[r2SCAN on HSE06 geometries] HfO2 (hafnium oxide) [Pca21, No. 29], pair made of an O interstitial and Ti replacing Hf, charge -1, spin 1/2, about C1 symmetry, nucleus: O with 3 Hf at 2.06 to 2.15 Å, 2.44 Å from the atom with the most spin (remark: this charge is never the stable one; the electron may be partly the host's own): quadrupole coupling eQVzz/h of ¹⁷O = 1.77 MHz, net spin on the atom (in its Voronoi cell) = 0.043 electrons
[HSE06] monoclinic ZrO2, pair made of Ta replacing Zr and La replacing Zr, charge -1, spin 1/2, about C1 symmetry, nucleus: O with 3 Zr at 2.09 to 2.36 Å, 1 Ta at 2.23 Å and 1 O at 2.39 Å, 2.23 Å from the atom with the most spin (remark: the sign means little, as η is near 1): quadrupole coupling eQVzz/h of ¹⁷O = 1.33 MHz, field-gradient asymmetry η = 1
[HSE06] theta-Al2O3, pair made of Si replacing Al and Si replacing Al, charge +1, spin 1/2, on the Al site with 4 O at a mean 1.77 Å and the Al site with 4 O at a mean 1.77 Å, about Cs symmetry, nucleus: O with 1 Si at 1.67 Å and 2 Al at 1.92 Å, 1.67 Å from the atom with the most spin, mean of 2 alike (remark: this charge is never the stable one; the sign means little, as η is near 1): quadrupole coupling eQVzz/h of ¹⁷O = -3.91 MHz, field-gradient asymmetry η = 0.99